Computed values

According to optB88-vdW//r2SCAN+rVV10, bis(cyclopentadienyl)ruthenium adsorbed on a full inhibitor layer of acetylacetone (enol) (bound by Hacac → C5H7O2* + ½ H2; 2.7 per nm²), less one molecule per cell, on clean Cu(111) (1.48 nm² supercell) (remark: not checked against measurements) has a non-dissociative adsorption energy (negative if bound) of -1.12 eV.

According to ωB97M-V//r2SCAN+rVV10, hexanethiol adsorbed on amorphous Al2O3 with 7.2 OH/nm² (1.11 nm² supercell) (remark: not checked against measurements; crowded by its periodic images; one patch of a glass that a learned potential made; the slab has a lower form) has a non-dissociative adsorption energy (negative if bound) of -1.23 eV.

According to HSE06-D3(BJ)//r2SCAN+rVV10, AlCl3 adsorbed on a full inhibitor layer of (dimethylamino)trimethylsilane (bound by SiMe3(NMe2) + H* → SiC3H9* + C2H7N; 2.8 per nm²), less one molecule per cell, on amorphous SiO2 with 4.1 OH/nm² (1.45 nm² supercell) (remark: not checked against measurements; one patch of a glass that a learned potential made; the slab has a lower form) has a non-dissociative adsorption energy (negative if bound) of -1.53 eV.

According to rev-vdW-DF2//r2SCAN+rVV10, bis(diethylamino)silane adsorbed on a full inhibitor layer of aniline (bound by aniline → C6H6N* + ½ H2; 2.6 per nm²) on bare Mo(110) (1.54 nm² cell) (remark: not checked against measurements) has a non-dissociative adsorption energy (negative if bound) of -0.68 eV.